| compound | system | method | remark | result |
|---|---|---|---|---|
| reconstructed adsorbate-free β-Si3N4(0001) | one impact of a neutral 25 eV Br atom, incident along the normal, aimed at a point 0.1 Å from the highest Si atom, on a line that passes 0.10 Å from Si 0.6 Å below the top and 1.66 Å from N at the top, slab at 0 K, at the moment of the greatest force on the projectile | PBEsol on r2SCAN geometries | not checked against measurements; one trajectory, not a mean | potential energy U, with U = 0 for the slab at rest and the projectile infinitely far away 9.11 eV |
| amorphous organosilicate dielectric (SiCOH) averaging 0.33 methyl groups per silicon atom (simulated as Si30C10O55H30) | reaction Si-CH3 + HBr → Si-Br + CH4 of one molecule with one Si-CH3 bond, for one representative 1.83 Å Si–C bond, attacked Si coordinated by 3 O and 1 C, leaving C by 3 H and 1 Si, at 110°, 110° and 112° to the breaking bond | r2SCAN+rVV10 | barely checked against measurements; the glass is a bond-switching model; probably about 0.2 eV too low, to judge by coupled cluster on molecules | transition-state energy relative to the gas-phase molecule and pristine glass 1.65 eV; E_act with respect to the molecule's most favorable state next to the bond 1.59 eV |
| the reaction Co(tmeda)Cl2* → Co(CH3N(CH2)CH2CH2N(CH3)CH3)Cl2* + H* on Co/Si-terminated CoSi(100) precovered with 3.8 I per nm² | 1.56 nm² cell, tmeda: tetramethylethylenediamine | rev-vdW-DF2 | this method missed its lab check on clean surfaces' barriers; the search may have missed a lower arrangement of the layer; the clean surface was searched harder than the layer; it binds differently on the clean surface | change in transition-state energy from the clean surface, with both energies relative to the gas 1.29 eV |
| a free-standing (001) film of 6 cation layers cut from polar orthorhombic (Pca21) ZrO2 | polar axis c, 1×2 cell, with 2 × (OH⁻ added on the positive face and H⁺ added on the negative face), doped with 1 Ba for Zr and 1 O vacancy per 53 Å² cell, dopants in the outermost cation layer at the polarization's positive face | LDA on r2SCAN+rVV10 geometries | not checked against measurements; includes a lasting rearrangement of the host | solution energy per barium atom from rock-salt BaO, releasing monoclinic ZrO2 -1.826 eV per Ba |